Calculated properties

Formula, Space group, Case, Functional, m_e* [mₑ]
Pb3SeO6, P21/m, -, rev-vdW-DF2, 1.13
CdZnTe2, R3m, +1.12% shear strain between [1-100] and [11-20], PBEsol, 0.07